formula & space group & system & theory & remark & result \\
\hline
wollastonite (CaSiO$_{3}$) & P$\bar{1}$, no. 2 & silicon vacancy defect, 2i site at (0.23, 0.55, 0.32) & r2SCAN with HSE06 band edges & further charges may be stable & no. of unpaired e⁻ (charge +2) 0.00; no. of unpaired e⁻ (charge +1) 1; no. of unpaired e⁻ (charge 0) 2; no. of unpaired e⁻ (charge -1) 1; no. of unpaired e⁻ (charge -2) 0.00; no. of unpaired e⁻ (charge -3) 1 \\
NiAs-type BiRh (10$\bar{1}$0) surface & - & terminated by Bi over 2 Rh & r2SCAN & - & outward relaxation of surface Bi atoms relative to the slab center -0.11 Å \\
zinc-blende GaP & F-43m & N on P's site next to N on P's site & r2SCAN & at or just beyond a band edge in HSE06 & transition level ε(-2/-1) measured from the VBM 1.96 eV \\
orthorhombic Sn$_{2}$Se$_{3}$ (001) surface & Pnma, no. 62 & terminated by Se over Sn & r2SCAN+rVV10 & - & γ$_{surf}$ 0.21 J m⁻² \\
monoclinic Pd$_{2}$La$_{5}$O$_{12}$ (11$\bar{2}$) surface & C2/m, no. 12 & terminated by O over PdO$_{4}$, O and 5 La & r2SCAN & - & mean of the two principal surface stresses (tension positive) 0.9 N/m \\
orthorhombic Zn$_{2}$La$_{2}$O$_{5}$ & Pnma, no. 62 & - & r2SCAN & - & formation energy from the elements -2.72 eV per atom \\
clinopyroxene ZnCaGe$_{2}$O$_{6}$ (11$\bar{1}$) surface & - & terminated by Ge over O & r2SCAN & - & γ$_{surf}$ 1.01 J m⁻² \\
anti-Th3P4-type Bi$_{3}$Pr$_{4}$ (100) surface & - & terminated by a half layer of Bi over 2 Pr & r2SCAN+rVV10 & - & mean of the two principal surface stresses (tension positive) 0.3 N/m \\
monoclinic Y$_{3}$LuO$_{6}$ & C2, no. 5 & yttrium interstitial, at the defect's most favorable μ limit & r2SCAN with HSE06 band edges & further charges may be stable & formation energy (E$_{F}$ = E$_{g}$/2) 0.21 eV \\
trigonal Zr$_{6}$O (0001) surface & P$\bar{3}$1m, no. 162 & terminated by a half layer of O over 3 Zr & r2SCAN & - & γ$_{surf}$ 1.66 J m⁻² \\
cubic HgMg$_{3}$Te$_{4}$ & P$\bar{4}$3m, no. 215 & tellurium vacancy defect, at the defect's most favorable μ limit & r2SCAN+rVV10 with HSE06 band edges & further charges may be stable & formation energy (charge +2, Fermi level at VBM) 0.49 eV; formation energy (charge 0, Fermi level at VBM) 2.32 eV \\
orthorhombic BaNH$_{11}$B$_{2}$ (001) surface & Pnma, no. 62 & terminated by H over 2 H & r2SCAN & - & outward relaxation of surface H atoms relative to the slab center -0.04 Å \\
moskvinite YNa$_{2}$KSi$_{6}$O$_{15}$ & - & dysprosium-on-sodium substitution & HSE06 & further charges may be stable; 4f levels left out & transition level ε(0/+2) measured from the VBM 5.70 eV; transition level ε(0/+2) measured down from the CBM 1.01 eV \\
trigonal InScAg$_{2}$O$_{4}$ & P$\bar{3}$m1, no. 164 & indium on the silver site & r2SCAN with HSE06 band edges & further charges may be stable & no. of unpaired e⁻ (charge +2) 0.00; no. of unpaired e⁻ (charge +1) 1; no. of unpaired e⁻ (charge 0) 0.00 \\
tetragonal InCuSr$_{2}$O$_{3}$S (100) surface & P4/nmm, no. 129 & terminated by InCuSr2O3S over InCuSr2O3S, from the bulk band edges & r2SCAN & - & electron affinity 2.19 eV \\
trigonal HfCs$_{2}$F$_{6}$ & P$\bar{3}$m1, no. 164 & fluorine interstitial, at the defect's most favorable μ limit & r2SCAN with HSE06 band edges & further charges may be stable & formation energy (E$_{F}$ = E$_{g}$/2) -0.16 eV \\
cubic AuNi$_{4}$Er (100) surface & F$\bar{4}$3m, no. 216 & terminated by Au over 2 Ni & r2SCAN & - & WF 4.89 eV \\
tetragonal Ga$_{2}$Rh$_{4}$MnMg (101) surface & P4/mmm, no. 123 & terminated by 2 Rh over 2 Ga & r2SCAN & - & WF 4.57 eV \\
cubic AlGa$_{7}$Sb$_{8}$ & F$\bar{4}$3m, no. 216 & vanadium-on-gallium substitution, 24g (0.0, 0.25, 0.25), in the defect's most favourable growth limit & r2SCAN+rVV10 with HSE06 band edges & further charges may be stable & formation energy (E$_{F}$ = E$_{g}$/2) 1.35 eV \\
Gd3CuSiS7 & P63 & (11-20) surface, ending in Gd over GdS & r2SCAN & - & γ$_{surf}$ 0.90 J m⁻² \\
rhombohedral In$_{6}$TeO$_{12}$ & R$\bar{3}$, no. 148 & carbon-on-oxygen substitution, 18f (0.03, 0.18, 0.88) & r2SCAN with HSE06 band edges & further charges may be stable & transition level ε(+3/+4) measured from the VBM 2.65 eV; transition level ε(+3/+4) measured down from the CBM 0.22 eV; transition level ε(+2/+3) measured from the VBM 2.75 eV; transition level ε(+2/+3) measured down from the CBM 0.12 eV; transition level ε(+1/+2) measured from the VBM 2.81 eV; transition level ε(+1/+2) measured down from the CBM 0.06 eV \\
rhombohedral Al$_{4}$CdAs$_{4}$Se & R3m, no. 160 & samarium-on-cadmium substitution & r2SCAN with HSE06 band edges & further charges may be stable; 4f levels left out & transition level ε(-1/+1) measured from the VBM 2.05 eV; transition level ε(-1/+1) measured down from the CBM 0.19 eV \\
zircon-type EuAsO$_{4}$ (110) surface & - & terminated by 2 O over EuAs & r2SCAN & - & outward relaxation of surface O atoms relative to the slab center 0.06 Å \\
monoclinic RhZnF$_{5}$ & C2/c, no. 15 & hydrogen interstitial defect & r2SCAN with HSE06 band edges & - & spectral width of the emission at T = 300 K (h⁺ capture, initial q = 0) 0.54 eV \\